| crystal | space group | system | method | remark | specific surface energy [J/m2] |
|---|---|---|---|---|---|
| Pb$_6$Se$_5$Te | C2/m, No. 12 | (010) surface, film thickness 13.1 Å | HISS | doubtful: it includes the strain energy of another functional's geometry | 0.30 |